According to optB86b-vdW, a W_Nb center in niobium ruthenium boride Nb2Ru6B [Fm-3m] (site fraction 1/8) (remark: doubtful: it includes the strain energy of another functional's geometry) has a ΔE_sub of 0.70 eV.
According to HSE, MgHg2Se2S [P1] has a ΔH_f of -0.66 eV/atom.